{"compound": "WVTiC3", "space_group": "P-6", "method": "PET-OMat-S (machine-learned potential)", "V/N [Å^3/atom]": 10}
{"compound": "HfSiGe2O8", "space_group": "Cmmm", "method": "mBJ", "calculated minimum direct band gap [eV]": 4.175}